DFT results

When the loss of one H atom from adsorbed CH3CH2I to the Ir(111) surface, leaving CH3CHI* and H*, at a fluorine precoverage of 11.6 atoms per nm² (supercell area of 1.03 nm²) is calculated with r2SCAN+rVV10//rev-vdW-DF2 (remark: not checked against measurements), the surface reaction energy ΔE, each adsorbate in its own cell is -0.27 eV.
We ran rev-vdW-DF2//r2SCAN+rVV10 on the ligand transfer Cl* + Hacnac → acnac* + HCl (acnac = 4-iminopent-2-en-2-olate), which hands acnac to a top Cu atom (originally bonded to 3 Cl) on (110) facet of CuCl (1.60 nm² supercell) (remark: not checked against measurements; the product has a lower form; the whole slab distorted, so it may not be the real surface) and found that its reaction energy from the separated reactants to the separated products is 1.32 eV.
When the etch step (*O)3SiF + HF(g) → (*O)2SiF2 + *OH (HF breaking the Si-O back bond, with a neighbouring group of the surface as the proton's relay) on SiO2 (amorphous, free surface OH: 1.4 nm⁻²) (Si site with initial bond lengths Si-F 1.58 Å and Si-O 1.63, 1.63, 1.65 Å, breaking the 1.63 Å bond, 1.45 nm² cell) is calculated with HSE06-D3(BJ)//r2SCAN+rVV10 (remark: not checked against measurements; one patch of a glass that a learned potential made; one site of one small amorphous model; other bonds change too; the surface is metastable, as it has a lower form), the relative energy of the product (separated reactants = 0) is -1.23 eV.
When the etch step (*Ge)GeF3 + HF(g) → *GeH + GeF4(g) (HF breaking the last Ge-Ge back bond; once the site has reacted with 2 F2) on fluorine-terminated germanium (110) with one Ge-F bond per top-layer atom (cell area 1.36 nm²) is calculated with HSE06-D3(BJ)//r2SCAN+rVV10 (remark: not checked against measurements; may include the relief of strain in an etched pit; other bonds change too), the reaction energy from separated reactants to separated products is -0.26 eV, the reaction energy ΔEr (free reactants to adsorbed products, desorption excluded) is -0.58 eV and the E_des of the gaseous product is 0.33 eV.
When SiF3CH3* dissociation into CH3* and SiF3* on the Si/Ti-terminated Ti5Si3(0001) surface is calculated with r2SCAN+rVV10//rev-vdW-DF2 (remark: not checked against measurements; run without spin, with rev-vdW-DF2's change with spin added; the program warned about an electronic state), the surface reaction energy ΔE, each adsorbate in its own cell is -1.01 eV.
When the reaction Ta((CH3)3CN)(N(CH3)2)2(NH2)* + H* → Ta((CH3)3CN)(N(CH3)2)(NH2)* + HN(CH3)2* on N-terminated ε-TaN(10-11) is calculated with rev-vdW-DF2 (remark: this method puts whole depositions too far uphill), the surface reaction energy ΔE, each adsorbate in its own cell is -0.03 eV.
When the elementary reaction Al(CH3)3* → Al(CH3)2* + CH3* on the Al-terminated (001) surface of θ-phase CuAl2 with iodine preadsorbed at 6.8 atoms/nm² (supercell area of 1.46 nm²) is calculated with RPBE//rev-vdW-DF2 (remark: this method puts whole depositions too far uphill; the surface itself rearranges), the surface reaction energy ΔE, each adsorbate in its own cell is 0.46 eV.
When the reaction Hf(N(CH3)2)2(NH3)(Cp)* → Hf(HN(CH3)2)(N(CH3)2)(NH2)(Cp)* on Hf/N-terminated HfN(100) is calculated with optB88-vdW//rev-vdW-DF2 (remark: this method puts whole depositions too far uphill), the surface reaction energy ΔE, each adsorbate in its own cell is -0.52 eV.